Calculated properties

Within DFT (r2SCAN), a (110)-oriented Ta₂MnRu surface [#123] (4.3 Å thick film) is found to have a magnetic moment per atom of 0.31 μB/atom. Within DFT-PBEsol, YNpSb₂ [#123] is found to have a magnetic moment per atom of 0.98 μB/atom. Within PBEsol+SOC, YHo₂Cs₃Se₆ [#12] (remark: not the ground state) is found to have a magnetic moment per atom of 0.64 μB/atom. Within BEEF-vdW, a (100)-oriented Ni₅Sn surface [#65] (5.5 Å thick film) is found to have a magnetic moment per atom of 0.24 μB/atom. Within r²SCAN+rVV10, FeCoNi4 [Pmm2] is found to have a magnetic moment per atom of 1.27 μB/atom. Within PBEsol+SOC, a (100)-oriented NpPd₂Ge₂ surface [#139] (8.2 Å thick film) is found to have a magnetic moment per atom of 0.78 μB/atom. BaSrCu₆O₈ [#71] was studied in r²SCAN+D4, where its magnetic moment per atom equals 0.12 μB/atom. Within DFT (r2SCAN), SmMoO₄ [#141] is found to have a magnetic moment per atom of 1.00 μB/atom. Within DFT-PBEsol, a (101̄0)-oriented Cr₃Fe₃GeAs₂ surface [#189] (10.2 Å thick film) is found to have a magnetic moment per atom of 1.00 μB/atom. a (110)-oriented Heusler PrAu₂In surface (5.0 Å thick film) was studied in LDA+U (remark: doubtful: the cells may be in different spin or electronic states, so their differences needn't come from the stated change), where its magnetic moment per atom equals 0.52 μB/atom. MnRh2Ga [Fm-3m] was studied in hybrid DFT (HSE06), where its magnetic moment per atom equals 1.19 μB/atom. Within PBEsol+SOC, a (110)-oriented Ni₄Zn surface [#87] (3.9 Å thick film) is found to have a magnetic moment per atom of 0.41 μB/atom. NiBi₂O₆ [#136] was studied in DFT-PBEsol (remark: doubtful), where its magnetic moment per atom equals 0.14 μB/atom. A slab cut parallel to the (110) plane of Cs₂TlVF₆ (approximately 13 Å thick, with Br on the outermost F sites) was studied in hybrid DFT (HSE06), where its magnetic moment per atom equals 0.20 μB/atom. a (110)-oriented PuRu surface [#221] (11.7 Å thick film) was studied in DFT (LDA) (remark: doubtful), where its magnetic moment per atom equals 2.17 μB/atom. Within DFT-PBEsol, a slab cut parallel to the (0001) plane of CrPd₃Cu₃ (around 11 Å in thickness, indices relative to the ordered structure's axes) (remark: not the ground state) is found to have a magnetic moment per atom of 0.55 μB/atom.